Computed values

Cs2 Hg1 Se2 (space group I4/mmm, No. 139) / DFT (PBEsol) / wavenumber of the lowest-lying optical phonon at the Brillouin zone centre (negative if imaginary): 12.35 cm^-1 / mean high-frequency relative permittivity: 3.543 / average κL at 300 K: 0.760 W/(m·K) / in-plane (⊥ c) lattice thermal conductivity at 300 K: 0.819 W/(m·K) / lattice thermal conductivity κL along c at 300 K: 0.644 W/(m·K) / κl,avg (300 K, no isotope scattering): 0.760 W/(m·K)
SnSi3 (space group R-3m), +1.5% biaxial strain in the (0001) plane / DFT (PBEsol) / wavenumber of the lowest-lying optical phonon at the Brillouin zone centre (negative if imaginary): 48.25 cm^-1
S3 Sn2 Te1 (space group Pmn21, No. 31) / r2SCAN+rVV10 / wavenumber of the lowest-lying optical phonon at the Brillouin zone centre (negative if imaginary): 20.32 cm^-1
Al1 As1 In3 P2 Sb1 (space group P1, No. 1), +2% uniaxial strain along [010], other dimensions held / HSE06 hybrid DFT / wavenumber of the lowest-lying optical phonon at the Brillouin zone centre (negative if imaginary): 63.56 cm^-1
Pt1 Si2 V2 (space group Immm, No. 71) / HSE06 hybrid DFT / wavenumber of the lowest-lying optical phonon at the Brillouin zone centre (negative if imaginary): 88.21 cm^-1
Ag3 Cd1 Pt6 (space group Pm, No. 6), +1.5% biaxial strain in the (010) plane / PET-OMAD-S (machine-learned potential) / wavenumber of the lowest-lying optical phonon at the Brillouin zone centre (negative if imaginary): 30.95 cm^-1
Ba1 O7 Si2 Zr1 (space group C2, No. 5), on the lattice of SrZrSi2O7 / DFT (PBEsol) / wavenumber of the lowest-lying optical phonon at the Brillouin zone centre (negative if imaginary): -27.18 cm^-1 / mean high-frequency relative permittivity: 3.584 / polarization-averaged long-wavelength refractive index: 1.893
B19 WIr / r2SCAN meta-GGA / wavenumber of the lowest-lying optical phonon at the Brillouin zone centre (negative if imaginary): 91.01 cm^-1